Computed values

compound & space group & system & theory & result \\
\hline
Ca2Bi2O5 & P-1 & Sn on Bi's site & the study of a defect (r²SCAN, against HSE06's band edges) & defect formation energy E_f (E_F at midgap, most favorable chemical potentials) 1.50 eV \\
Rb₄IrO₄ & C2/m, No. 12 & - & r2SCAN & K_0 31 GPa \\